trigonal W₃Se₂S₄ in P3m1 | r²SCAN+rVV10 | dω/dP of the highest-frequency phonon 3.5 cm-1/GPa | mode Grüneisen parameter γ(ω_max) 0.29 | lowest Grüneisen parameter among modes from 50 cm-1 upward 0.13 | bulk modulus 36 GPa